## uncovered (100) face of copper, surface Cu atom (bonded to 8 Cu, and to Cl of the adsorbate; level with the adsorbate-free surface's top heavy atom; one of 8 alike) beside reacted Cl2 (split into 2 × Cl (on Cu)), 0.99 nm⁻² coverage
RPBE ΔSCF on r²SCAN+rVV10 geometries results
remark: other products may be lower
Cu 2p3/2 BE (vs. E$_{F}$, one-point calibration to experiment): 932.53 eV
XPS chemical shift of Cu 2p3/2 from the substrate component: -0.28 eV